1. CaOF (C2/m), N substituting for O, 1 in 8: HSE06 substitution energy 3.2 eV
2. La4As2SbBi (No. 10), substitutional Lu on the La site (next to 3 As, 2 Bi and 1 Sb), 1/16 substitution: HSE06 (remark: doubtful: it includes the strain energy of another functional's geometry) substitution energy 0.7 eV
3. ordered Sn0.5Ge0.5O2 (No. 47), substitutional Bi on the Sn site (site 2 of 2), 1/6 substitution: HSE06 (remark: doubtful: it includes the strain energy of another functional's geometry) substitution energy 4.3 eV
4. LaScBi2O6 (No. 146), substitutional Si on the Bi site (site 2 of 2), 1/6 substitution: SCAN+rVV10 (remark: doubtful: it includes the strain energy of another functional's geometry) substitution energy -4.1 eV